When Y$_{2}$Te$_{4}$SO$_{14}$ [P$\bar{1}$] is calculated with r2SCAN shifted to the HSE06 gap, the absorption threshold for vertical transitions at α = 1 μm⁻¹ is 5.00 eV, the theoretical absorption onset relative to the band gap is 0.08 eV, the absorption threshold for vertical transitions at α = 10 μm⁻¹ is 5.24 eV, the 589 nm absorption coefficient due to k-conserving transitions is 0.00 per μm and the ideal solar conversion efficiency of a 0.5 micron thick PV cell without phonon-assisted absorption is 0.0 %.

We ran r2SCAN+rVV10 shifted to the HSE06 gap on C$_{5}$H$_{13}$NO$_{7}$ [P2$_{1}$] and found that its absorption threshold for vertical transitions at α = 1 μm⁻¹ is 6.47 eV, its theoretical absorption onset relative to the band gap is 0.14 eV, its absorption threshold for vertical transitions at α = 10 μm⁻¹ is 7.47 eV, its 589 nm absorption coefficient due to k-conserving transitions is 0.00 per μm and its ideal solar conversion efficiency of a 0.5 micron thick PV cell without phonon-assisted absorption is 0.0 %.

When CrVO$_{3}$ [R3c] is calculated with r2SCAN+U shifted to the HSE06 gap, the absorption threshold for vertical transitions at α = 1 μm⁻¹ is 3.06 eV, the theoretical absorption onset relative to the band gap is 0.02 eV, the absorption threshold for vertical transitions at α = 10 μm⁻¹ is 3.90 eV, the 589 nm absorption coefficient due to k-conserving transitions is 0.00 per μm and the ideal solar conversion efficiency of a 0.5 micron thick PV cell without phonon-assisted absorption is 3.0 %.

We ran r2SCAN+rVV10 shifted to the HSE06 gap on C$_{16}$H$_{10}$Br$_{2}$F$_{4}$N$_{2}$ [P$\bar{1}$] and found that its absorption threshold for vertical transitions at α = 1 μm⁻¹ is 3.89 eV, its theoretical absorption onset relative to the band gap is 0.09 eV, its absorption threshold for vertical transitions at α = 10 μm⁻¹ is 4.29 eV, its 589 nm absorption coefficient due to k-conserving transitions is 0.00 per μm and its ideal solar conversion efficiency of a 0.5 micron thick PV cell without phonon-assisted absorption is 0.1 %.

When KBaVF$_{6}$ [P3m1] is calculated with r2SCAN+U shifted to the HSE06 gap, the absorption threshold for vertical transitions at α = 1 μm⁻¹ is 7.13 eV, the theoretical absorption onset relative to the band gap is 3.48 eV, the absorption threshold for vertical transitions at α = 10 μm⁻¹ is 7.21 eV, the 589 nm absorption coefficient due to k-conserving transitions is 0.00 per μm and the ideal solar conversion efficiency of a 0.5 micron thick PV cell without phonon-assisted absorption is 0.2 %.

When RbCu$_{2}$(SO$_{4}$)$_{2}$(OH)·H$_{2}$O [Cm] is calculated with r2SCAN shifted to the HSE06 gap, the absorption threshold for vertical transitions at α = 1 μm⁻¹ is 4.14 eV, the theoretical absorption onset relative to the band gap is 0.01 eV, the absorption threshold for vertical transitions at α = 10 μm⁻¹ is 4.18 eV, the 589 nm absorption coefficient due to k-conserving transitions is 0.00 per μm and the ideal solar conversion efficiency of a 0.5 micron thick PV cell without phonon-assisted absorption is 0.0 %.

We ran r2SCAN+rVV10 shifted to the HSE06 gap on C$_{4}$H$_{16}$Br$_{6}$N$_{2}$Sn [Pnnm] and found that its absorption threshold for vertical transitions at α = 1 μm⁻¹ is 3.26 eV, its theoretical absorption onset relative to the band gap is 0.43 eV, its absorption threshold for vertical transitions at α = 10 μm⁻¹ is 3.92 eV, its 589 nm absorption coefficient due to k-conserving transitions is 0.00 per μm and its ideal solar conversion efficiency of a 0.5 micron thick PV cell without phonon-assisted absorption is 2.2 %.

When Si(SO$_{4}$)$_{2}$ [C2/m] is calculated with r2SCAN+rVV10 shifted to the HSE06 gap, the absorption threshold for vertical transitions at α = 1 μm⁻¹ is 8.42 eV, the theoretical absorption onset relative to the band gap is 1.03 eV, the absorption threshold for vertical transitions at α = 10 μm⁻¹ is 8.87 eV, the 589 nm absorption coefficient due to k-conserving transitions is 0.00 per μm and the ideal solar conversion efficiency of a 0.5 micron thick PV cell without phonon-assisted absorption is 0.0 %.

We ran r2SCAN+U shifted to the HSE06 gap on La$_{2}$ScVO$_{6}$ [P2$_{1}$/c] and found that its absorption threshold for vertical transitions at α = 1 μm⁻¹ is 3.13 eV, its theoretical absorption onset relative to the band gap is 0.25 eV, its absorption threshold for vertical transitions at α = 10 μm⁻¹ is 4.59 eV, its 589 nm absorption coefficient due to k-conserving transitions is 0.00 per μm and its ideal solar conversion efficiency of a 0.5 micron thick PV cell without phonon-assisted absorption is 1.9 %.

We ran r2SCAN+rVV10 shifted to the HSE06 gap on Na$_{2}$Ni(CN)$_{4}$·3H$_{2}$O [P$\bar{1}$] and found that its absorption threshold for vertical transitions at α = 1 μm⁻¹ is 4.04 eV, its theoretical absorption onset relative to the band gap is 0.07 eV, its absorption threshold for vertical transitions at α = 10 μm⁻¹ is 4.11 eV, its 589 nm absorption coefficient due to k-conserving transitions is 0.00 per μm and its ideal solar conversion efficiency of a 0.5 micron thick PV cell without phonon-assisted absorption is 0.0 %.

When Na$_{2}$UMo$_{2}$O$_{10}$ [P2$_{1}$2$_{1}$2$_{1}$] is calculated with r2SCAN shifted to the HSE06 gap, the absorption threshold for vertical transitions at α = 1 μm⁻¹ is 4.40 eV, the theoretical absorption onset relative to the band gap is 0.16 eV, the absorption threshold for vertical transitions at α = 10 μm⁻¹ is 4.67 eV, the 589 nm absorption coefficient due to k-conserving transitions is 0.00 per μm and the ideal solar conversion efficiency of a 0.5 micron thick PV cell without phonon-assisted absorption is 0.0 %.

When K$_{3}$InW$_{2}$O$_{9}$ [P$\bar{3}$m1] is calculated with r2SCAN shifted to the HSE06 gap, the absorption threshold for vertical transitions at α = 1 μm⁻¹ is 3.94 eV, the theoretical absorption onset relative to the band gap is 0.31 eV, the absorption threshold for vertical transitions at α = 10 μm⁻¹ is 4.63 eV, the 589 nm absorption coefficient due to k-conserving transitions is 0.00 per μm and the ideal solar conversion efficiency of a 0.5 micron thick PV cell without phonon-assisted absorption is 0.1 %.

We ran r2SCAN shifted to the HSE06 gap on BiAlO3 [R3m] and found that its absorption threshold for vertical transitions at α = 1 μm⁻¹ is 4.16 eV, its theoretical absorption onset relative to the band gap is 0.12 eV, its absorption threshold for vertical transitions at α = 10 μm⁻¹ is 4.63 eV, its 589 nm absorption coefficient due to k-conserving transitions is 0.00 per μm and its ideal solar conversion efficiency of a 0.5 micron thick PV cell without phonon-assisted absorption is 0.0 %.

We ran r2SCAN shifted to the HSE06 gap on Ba$_{2}$Fe$_{2}$OS$_{2}$F$_{2}$ [I4/mmm] and found that its absorption threshold for vertical transitions at α = 1 μm⁻¹ is 3.35 eV, its theoretical absorption onset relative to the band gap is 0.16 eV, its absorption threshold for vertical transitions at α = 10 μm⁻¹ is 3.40 eV, its 589 nm absorption coefficient due to k-conserving transitions is 0.00 per μm and its ideal solar conversion efficiency of a 0.5 micron thick PV cell without phonon-assisted absorption is 1.5 %.

When NH$_{4}$Cu(HSeO$_{3}$)$_{2}$Cl [Pnma] is calculated with r2SCAN shifted to the HSE06 gap, the absorption threshold for vertical transitions at α = 1 μm⁻¹ is 4.06 eV, the theoretical absorption onset relative to the band gap is 0.04 eV, the absorption threshold for vertical transitions at α = 10 μm⁻¹ is 4.25 eV, the 589 nm absorption coefficient due to k-conserving transitions is 0.00 per μm and the ideal solar conversion efficiency of a 0.5 micron thick PV cell without phonon-assisted absorption is 0.0 %.

We ran r2SCAN shifted to the HSE06 gap on LiCuBr$_{2}$ [I$\bar{4}$2d] and found that its absorption threshold for vertical transitions at α = 1 μm⁻¹ is 3.57 eV, its theoretical absorption onset relative to the band gap is 0.08 eV, its absorption threshold for vertical transitions at α = 10 μm⁻¹ is 5.26 eV, its 589 nm absorption coefficient due to k-conserving transitions is 0.00 per μm and its ideal solar conversion efficiency of a 0.5 micron thick PV cell without phonon-assisted absorption is 1.0 %.

We ran r2SCAN+rVV10 shifted to the HSE06 gap on NdBi$_{3}$O$_{4}$Br$_{4}$ [Amm2] (remark: 4f levels left out) and found that its absorption threshold for vertical transitions at α = 1 μm⁻¹ is 3.74 eV, its theoretical absorption onset relative to the band gap is 0.50 eV, its absorption threshold for vertical transitions at α = 10 μm⁻¹ is 4.65 eV, its 589 nm absorption coefficient due to k-conserving transitions is 0.00 per μm and its ideal solar conversion efficiency of a 0.5 micron thick PV cell without phonon-assisted absorption is 0.8 %.

When C$_{8}$H$_{12}$N$_{2}$O$_{4}$ [P$\bar{1}$] is calculated with r2SCAN+rVV10 shifted to the HSE06 gap, the absorption threshold for vertical transitions at α = 1 μm⁻¹ is 4.84 eV, the theoretical absorption onset relative to the band gap is 0.16 eV, the absorption threshold for vertical transitions at α = 10 μm⁻¹ is 5.59 eV, the 589 nm absorption coefficient due to k-conserving transitions is 0.00 per μm and the ideal solar conversion efficiency of a 0.5 micron thick PV cell without phonon-assisted absorption is 0.0 %.

We ran r2SCAN shifted to the HSE06 gap on SrRhF$_{5}$ [C2/c] and found that its absorption threshold for vertical transitions at α = 1 μm⁻¹ is 3.57 eV, its theoretical absorption onset relative to the band gap is 0.61 eV, its absorption threshold for vertical transitions at α = 10 μm⁻¹ is 3.67 eV, its 589 nm absorption coefficient due to k-conserving transitions is 0.00 per μm and its ideal solar conversion efficiency of a 0.5 micron thick PV cell without phonon-assisted absorption is 1.0 %.

When KCd$_{2}$RhF$_{8}$ [P2/m] is calculated with r2SCAN shifted to the HSE06 gap, the absorption threshold for vertical transitions at α = 1 μm⁻¹ is 4.17 eV, the theoretical absorption onset relative to the band gap is 0.30 eV, the absorption threshold for vertical transitions at α = 10 μm⁻¹ is 6.81 eV, the 589 nm absorption coefficient due to k-conserving transitions is 0.00 per μm and the ideal solar conversion efficiency of a 0.5 micron thick PV cell without phonon-assisted absorption is 0.0 %.

We ran r2SCAN shifted to the HSE06 gap on Ba(NH3)(BH4)2 [Pnma] and found that its absorption threshold for vertical transitions at α = 1 μm⁻¹ is 7.33 eV, its theoretical absorption onset relative to the band gap is 0.05 eV, its absorption threshold for vertical transitions at α = 10 μm⁻¹ is 7.64 eV, its 589 nm absorption coefficient due to k-conserving transitions is 0.00 per μm and its ideal solar conversion efficiency of a 0.5 micron thick PV cell without phonon-assisted absorption is 0.0 %.

When K$_{2}$OsCdH$_{6}$ [P$\bar{3}$m1] is calculated with r2SCAN shifted to the HSE06 gap, the absorption threshold for vertical transitions at α = 1 μm⁻¹ is 3.73 eV, the theoretical absorption onset relative to the band gap is 0.54 eV, the absorption threshold for vertical transitions at α = 10 μm⁻¹ is 5.20 eV, the 589 nm absorption coefficient due to k-conserving transitions is 0.00 per μm and the ideal solar conversion efficiency of a 0.5 micron thick PV cell without phonon-assisted absorption is 0.4 %.

We ran r2SCAN+rVV10 shifted to the HSE06 gap on C8H20N2O10 [P21/c] and found that its absorption threshold for vertical transitions at α = 1 μm⁻¹ is 5.61 eV, its theoretical absorption onset relative to the band gap is 0.03 eV, its absorption threshold for vertical transitions at α = 10 μm⁻¹ is 6.88 eV, its 589 nm absorption coefficient due to k-conserving transitions is 0.00 per μm and its ideal solar conversion efficiency of a 0.5 micron thick PV cell without phonon-assisted absorption is 0.0 %.

We ran r2SCAN+rVV10 shifted to the HSE06 gap on C$_{8}$H$_{9}$FN$_{6}$O [P$\bar{1}$] and found that its absorption threshold for vertical transitions at α = 1 μm⁻¹ is 4.17 eV, its theoretical absorption onset relative to the band gap is 0.15 eV, its absorption threshold for vertical transitions at α = 10 μm⁻¹ is 4.30 eV, its 589 nm absorption coefficient due to k-conserving transitions is 0.00 per μm and its ideal solar conversion efficiency of a 0.5 micron thick PV cell without phonon-assisted absorption is 0.0 %.